DFT results

- Cd5Se4Te (I-4m2, #119): bond-order (force field) elastic constant C44 24.22 GPa
- CoPtSi2, (010) thin film, about 12 Å thick (on the ordered crystal's own axes), with Ni for the outermost Pt: GGA-PBEsol density of states within about 0.2 eV of the Fermi level 0.316 states/eV per atom